ZrSnS3 [Pnma], N substituting for S, Wyckoff position 4c at (0.01, 0.25, 0.89)
functional: r²SCAN+rVV10 with HSE06 band edges
transition level above valence band (0/-1): 0.02 eV
transition level below conduction band (0/-1): 1.51 eV

RhPSe [P213], As substituting for Se
functional: r²SCAN with HSE06 band edges
transition level above valence band (0/-1): 0.01 eV
transition level below conduction band (0/-1): 1.84 eV

Ba2GeAs2 [P21/c], interstitial H atom
functional: DFT-HSE06
transition level above valence band (+1/0): 0.46 eV
transition level below conduction band (+1/0): 0.45 eV
transition level above valence band (0/-1): 0.58 eV
transition level below conduction band (0/-1): 0.33 eV

Cd2GeSiP4 [I-4], Li substituting for Cd, Wyckoff position 2c at (0, 0.5, 0.25)
functional: DFT-HSE06
transition level above valence band (0/-1): 0.03 eV
transition level below conduction band (0/-1): 2.05 eV